DFT results

At the DFT-r2SCAN level, the (011) surface of BaCu2Si2O7 (Pnma) (ending in O over O and Si) shows a depth of empty surface states below the conduction band minimum of 0.66 eV and a directionally averaged tensile surface stress of 0.8 N/m.

At the DFT-r2SCAN level, the alpha-Sr2Cu(BO3)2(10-1) surface (terminated by O (out of BO), with Sr, B (out of BO) and O beneath) shows a depth of empty surface states below the conduction band minimum of 0.94 eV and a directionally averaged tensile surface stress of -0.2 N/m.

At the DFT-r2SCAN level, the (111) surface of Ba4InNbO8 (Cmmm) (ending in O over 2 Ba) shows a depth of empty surface states below the conduction band minimum of 0.53 eV and a directionally averaged tensile surface stress of 0.6 N/m.

At the DFT-r2SCAN level, the CeY3S6(100) surface (No. 11) (Ce-terminated, with S beneath) shows a depth of empty surface states below the conduction band minimum of 0.12 eV and a directionally averaged tensile surface stress of 1.4 N/m.